With RPBE + a wind-force scattering model, we obtain for the jump of one solute Ag atom into a neighboring Al vacancy in Al in Fm-3m (2.83 Å jump with fractional vector 0, 0.5, 0.5) (remark: the same calculation in r2SCAN missed its lab check) an electromigration wind-force coefficient K, Z*_wind × ρ, with j parallel to the jump vector (negative = force in the direction of electron flow) of -83 micro-ohm cm. Calculations on the exchange of a solute Co atom with a neighboring Ta vacancy in Ta (tantalum) in Im-3m, No. 229 (jump distance 2.86 Å, fractional displacement (0.5, 0.5, 0.5)) with RPBE + a wind-force scattering model (remark: the same calculation in r2SCAN missed its lab check; its sign is often wrong in transition metals) yield an electromigration wind-force coefficient K, Z*_wind × ρ, with j parallel to the jump vector (negative = force in the direction of electron flow) of 80 micro-ohm cm. With LAK + a wind-force scattering model, we obtain for the exchange of a solute Ti atom with a neighboring Ru vacancy in Ru (ruthenium) in P63/mmc, No. 194 (jump distance 2.7 Å, fractional displacement (1, 1, 0)) (remark: the same calculation in r2SCAN missed its lab check; its sign is often wrong in transition metals) an electromigration wind-force coefficient K, Z*_wind × ρ, with j parallel to the jump vector (negative = force in the direction of electron flow) of 85 micro-ohm cm. With RPBE + a wind-force scattering model, we obtain for the exchange of a solute Ru atom with a neighboring W vacancy in W (tungsten) in Im-3m, No. 229 (jump distance 2.74 Å, fractional displacement (0.5, 0.5, 0.5)) (remark: the same calculation in r2SCAN missed its lab check; its sign is often wrong in transition metals) an electromigration wind-force coefficient K, Z*_wind × ρ, with j parallel to the jump vector (negative = force in the direction of electron flow) of -342 micro-ohm cm. With LAK + a wind-force scattering model, we obtain for the exchange of a solute Sb atom with a neighboring Mo vacancy in Mo (molybdenum) in Im-3m, No. 229 (jump distance 2.73 Å, fractional displacement (0.5, 0.5, 0.5)) (remark: the same calculation in r2SCAN missed its lab check; its sign is often wrong in transition metals) an electromigration wind-force coefficient K, Z*_wind × ρ, with j parallel to the jump vector (negative = force in the direction of electron flow) of 82 micro-ohm cm. Calculations on the jump of one solute Cu atom into a neighboring Ag vacancy in Ag in Fm-3m (2.9 Å jump with fractional vector 0, 0.5, 0.5) with PBEsol + a wind-force scattering model (remark: the same calculation in r2SCAN missed its lab check) yield an electromigration wind-force coefficient K, Z*_wind × ρ, with j parallel to the jump vector (negative = force in the direction of electron flow) of -81 micro-ohm cm. Calculations on the jump of one matrix iridium atom into an adjacent vacant iridium site in Ir (iridium) in Fm-3m, No. 225 (jump distance 2.72 Å, fractional displacement (0, 0.5, 0.5)) with RPBE + a wind-force scattering model (remark: the same calculation in r2SCAN missed its lab check; the calculated sign isn't robust; its sign is often wrong in transition metals) yield an electromigration wind-force coefficient K, Z*_wind × ρ, with j parallel to the jump vector (negative = force in the direction of electron flow) of 23 micro-ohm cm. With r2SCAN + a wind-force scattering model, we obtain for the jump of one host Pd atom into a neighboring Pd vacancy in Pd2Si in P-62m (2.82 Å jump with fractional vector -0.34, 0, 0.5, from the 3f Pd site to the 3g Pd site) (remark: this method missed its lab check; the crystal distorts easily, so it may depend on the cell; its sign is often wrong in transition metals) an electromigration wind-force coefficient K, Z*_wind × ρ, with j parallel to the jump vector (negative = force in the direction of electron flow) of -198 micro-ohm cm, an electromigration wind coefficient K, ρ × Z*_wind, with j ∥ c (negative = force in the direction of electron flow) of -133 micro-ohm cm and an electron-wind coefficient K, wind effective charge times resistivity, for current perpendicular to c (negative for a force along the electron flow) of -239 micro-ohm cm. Calculations on the jump of one matrix silicon atom into an adjacent vacant silicon site in VSi2 (vanadium disilicide) in P6222, No. 180 (jump distance 2.65 Å, fractional displacement (0.33, -0.35, 0)) with LAK + a wind-force scattering model (remark: the same calculation in r2SCAN missed its lab check; the calculated sign isn't robust; its sign is often wrong in transition metals) yield an electromigration wind-force coefficient K, Z*_wind × ρ, with j parallel to the jump vector (negative = force in the direction of electron flow) of -9 micro-ohm cm. With r2SCAN + a wind-force scattering model, we obtain for the jump of one solute W atom into a neighboring Nb vacancy in Nb in Im-3m (2.86 Å jump with fractional vector 0.5, 0.5, 0.5) (remark: this method missed its lab check; its sign is often wrong in transition metals) an electromigration wind-force coefficient K, Z*_wind × ρ, with j parallel to the jump vector (negative = force in the direction of electron flow) of 109 micro-ohm cm. With RPBE + a wind-force scattering model, we obtain for the exchange of a solute Nb atom with a neighboring Cu vacancy in Cu (copper) in Fm-3m, No. 225 (jump distance 2.53 Å, fractional displacement (0, 0.5, 0.5)) (remark: the same calculation in r2SCAN missed its lab check; may depend on the cell's size) an electromigration wind-force coefficient K, Z*_wind × ρ, with j parallel to the jump vector (negative = force in the direction of electron flow) of -715 micro-ohm cm. With r2SCAN + a wind-force scattering model, we obtain for the jump of one matrix aluminum atom into an adjacent vacant aluminum site in AlCu in C2/m, No. 12 (migration path of length 2.9 Å and fractional vector [0.25, 0, 0.01] within one Al sublattice, Wyckoff position 4i, closest neighbor Cu at 2.50 Å, unit cell angle β of 125°) (remark: this method missed its lab check) an electromigration wind-force coefficient K, Z*_wind × ρ, with j parallel to the jump vector (negative = force in the direction of electron flow) of -65 micro-ohm cm. Calculations on the jump of one matrix molybdenum atom into an adjacent vacant molybdenum site in Al8Mo3 in C2/m, No. 12 (3.63 Å hop between equivalent Mo(4i) sites, fractional vector (0, -1, 0), β = 101°) with RPBE + a wind-force scattering model (remark: the same calculation in r2SCAN missed its lab check; the scattering model may not suit this case; may be far off, as the crystal has few carriers; the calculated sign isn't robust; its sign is often wrong in transition metals) yield an electromigration wind-force coefficient K, Z*_wind × ρ, with j parallel to the jump vector (negative = force in the direction of electron flow) of 383 micro-ohm cm. Calculations on the jump of one matrix silicon atom into an adjacent vacant silicon site in HfSi2 (hafnium disilicide) in Cmcm, No. 63 (diffusion step of 3.41 Å between Si sites, from 4c (closest atom Si, 2.58 Å away) to 4c (closest atom Si, 2.39 Å away), displacement -0.5, 0.2, 0 in lattice coordinates) with r2SCAN + a wind-force scattering model (remark: this method missed its lab check; its sign is often wrong in transition metals) yield an electromigration wind-force coefficient K, Z*_wind × ρ, with j parallel to the jump vector (negative = force in the direction of electron flow) of -46 micro-ohm cm, an electromigration wind-force coefficient K, Z*_wind × ρ, with j ∥ a (negative = force in the direction of electron flow) of -135 micro-ohm cm and a wind-force coefficient for electromigration, K = ρZ*_wind, with j ∥ b (negative = force in the direction of electron flow) of -10 micro-ohm cm. Calculations on the jump of one matrix aluminum atom into an adjacent vacant aluminum site in AlZr in Cmcm, No. 63 (jump distance 4.27 Å, fractional displacement (0, 0, 1)) with RPBE + a wind-force scattering model (remark: the same calculation in r2SCAN missed its lab check; not relaxed in its magnetic state; another atom leaves its site on the way; the calculated sign isn't robust; its sign is often wrong in transition metals) yield an electromigration wind-force coefficient K, Z*_wind × ρ, with j parallel to the jump vector (negative = force in the direction of electron flow) of -26 micro-ohm cm. With PBEsol + a wind-force scattering model, we obtain for the jump of one solute Re atom into a neighboring Au vacancy in Au in Fm-3m (2.92 Å jump with fractional vector 0, 0.5, 0.5) (remark: the same calculation in r2SCAN missed its lab check; the functionals differ widely; not relaxed in its magnetic state; may depend on the cell's size) an electromigration wind-force coefficient K, Z*_wind × ρ, with j parallel to the jump vector (negative = force in the direction of electron flow) of -538 micro-ohm cm.